{"compound": "orthorhombic Ge2HfO8Zr", "space_group": "Amm2, no. 38", "method": "PBE", "CBM effective mass [mₑ]": 0.26}